DFT results

Formula & Symmetry & System & Theory & Remark & Distance from the Bi atom to its nearest neighbour, Se (charge 0) [Å] & Displacement of the Bi atom from the lattice site (charge 0) [Å] & Distance from the Bi atom to its nearest neighbour, Se (charge -1) [Å] & Displacement of the Bi atom from the lattice site (charge -1) [Å] \\
\hline
2H-molybdenum diselenide & P6_3/mmc, #194 & Bi(Mo) & r2SCAN+rVV10 & this charge state isn't settled & 2.71 & 0.18 & 2.72 & 0.24 \\